Calculated properties

Task: estimate the r2SCAN-D4//ωB97X-D3(BJ) result for the gas-phase dissociation HNEt2 → CH3CHNHCH2CH3 + H (parent molecule: diethylamine) (remark: not checked against measurements).
Answer: bond dissociation energy at 0 K 3.63 eV

Task: estimate the r2SCAN-D4//ωB97X-D3(BJ) result for the gas-phase dissociation S(OH)(OEt) → S(OH) + OEt (remark: not checked against measurements; a structure keeps a stray imaginary mode).
Answer: bond dissociation energy at 0 K 2.53 eV

Q: What does ωB97M-V//ωB97X-D3(BJ) give for the gas-phase dissociation ZrCl3(dmp) → ZrCl2(dmp) + Cl (dmp: 3-dimethylaminopropyl) (remark: not checked against measurements)?
A: The bond dissociation energy at 0 K is 4.90 eV.

Q: What does r2SCAN-D4//ωB97X-D3(BJ) give for the gas-phase dissociation SbH2Ph → SbH2 + Ph (remark: not checked against measurements)?
A: The bond dissociation energy at 0 K is 2.56 eV.

Task: estimate the r2SCAN-D4//ωB97X-D3(BJ) result for the RuO2Br + Br channel of gas-phase RuO2Br2 dissociation (remark: not checked against measurements).
Answer: bond dissociation energy at 0 K 2.13 eV

Task: estimate the PBE0-D3(BJ)//ωB97X-D3(BJ) result for the gas-phase dissociation ZnH(NEtMe) → Zn(NEtMe) + H (remark: not checked against measurements).
Answer: bond dissociation energy at 0 K 3.36 eV

Q: What does r2SCAN-D4//ωB97X-D3(BJ) give for the gas-phase dissociation EtOH → CH3CHOH + H (parent molecule: ethanol) (remark: not checked against measurements)?
A: The bond dissociation energy at 0 K is 3.76 eV.

Task: estimate the ωB97M-V//ωB97X-D3(BJ) result for the gas-phase dissociation SiF4(NMe3) → SiF3(NMe3) + F (remark: not checked against measurements).
Answer: bond dissociation energy at 0 K 6.82 eV

Task: estimate the B2GP-PLYP-D3(BJ)//ωB97X-D3(BJ) result for the gas-phase dissociation MeCN → CN + CH3 (parent molecule: acetonitrile) (remark: not checked against measurements).
Answer: bond dissociation energy at 0 K 5.38 eV

Task: estimate the r2SCAN-D4//ωB97X-D3(BJ) result for the BI2 + Br channel of gas-phase BBrI2 dissociation (remark: not checked against measurements).
Answer: bond dissociation energy at 0 K 4.04 eV

Q: What does B2GP-PLYP-D3(BJ)//ωB97X-D3(BJ) give for the YClBr + Cl channel of gas-phase YCl2Br dissociation (remark: not checked against measurements)?
A: The bond dissociation energy at 0 K is 5.22 eV.

Q: What does CCSD(T)//ωB97X-D3(BJ) give for SiOCl(OH) → SiOCl + OH (gas phase) (remark: not checked against measurements)?
A: The bond dissociation energy at 0 K is 5.28 eV.

Task: estimate the r2SCAN-D4//ωB97X-D3(BJ) result for the gas-phase dissociation GeEt4 → GeEt3 + C2H5 (remark: not checked against measurements).
Answer: bond dissociation energy at 0 K 2.96 eV

Task: estimate the CCSD(T)//ωB97X-D3(BJ) result for the gas-phase dissociation SnH2(tBu) → SnH2 + tBu (remark: not checked against measurements).
Answer: bond dissociation energy at 0 K 1.40 eV

Task: estimate the ωB97M-V//ωB97X-D3(BJ) result for the gas-phase dissociation ZrCl3(NEtMe) → ZrCl2(NEtMe) + Cl (remark: not checked against measurements).
Answer: bond dissociation energy at 0 K 5.03 eV

Q: What does r2SCAN-D4//ωB97X-D3(BJ) give for the gas-phase dissociation MoMe(CO)2 → Mo(CO)2 + CH3 (remark: not checked against measurements; a ground state's spin is unsure)?
A: The bond dissociation energy at 0 K is 2.47 eV.

Task: estimate the ωB97M-V//ωB97X-D3(BJ) result for the CrO2H + H channel of gas-phase CrO2H2 dissociation (remark: not checked against measurements; the double hybrid and the other functionals disagree).
Answer: bond dissociation energy at 0 K 2.10 eV

Q: What does PBE0-D3(BJ)//ωB97X-D3(BJ) give for the SnCl2 + F channel of gas-phase SnFCl2 dissociation (remark: not checked against measurements)?
A: The bond dissociation energy at 0 K is 2.84 eV.

Task: estimate the B2GP-PLYP-D3(BJ)//ωB97X-D3(BJ) result for the Zr(OH)3 + Cl channel of gas-phase ZrCl(OH)3 dissociation (remark: not checked against measurements).
Answer: bond dissociation energy at 0 K 5.15 eV

Q: What does ωB97M-V//ωB97X-D3(BJ) give for the gas-phase dissociation Ga(CH2tBu)Cl2 → GaCl2 + CH2tBu (remark: not checked against measurements)?
A: The bond dissociation energy at 0 K is 3.16 eV.

Task: estimate the CCSD(T)//ωB97X-D3(BJ) result for the SeOBr + Br channel of gas-phase SeOBr2 dissociation (remark: not checked against measurements).
Answer: bond dissociation energy at 0 K 1.66 eV

Q: What does ωB97M-V//ωB97X-D3(BJ) give for the gas-phase dissociation i-C3F7OCH3 → (CF3)2CFOCH2 + H (parent molecule: heptafluoroisopropyl methyl ether) (remark: not checked against measurements)?
A: The bond dissociation energy at 0 K is 4.24 eV.

Task: estimate the PBE0-D3(BJ)//ωB97X-D3(BJ) result for the gas-phase dissociation TeCl2 → TeCl + Cl (remark: not checked against measurements).
Answer: bond dissociation energy at 0 K 2.56 eV

Q: What does r2SCAN-D4//ωB97X-D3(BJ) give for the gas-phase dissociation InH3(NCMe) → InH2(NCMe) + H (NCMe: acetonitrile) (remark: not checked against measurements)?
A: The bond dissociation energy at 0 K is 3.02 eV.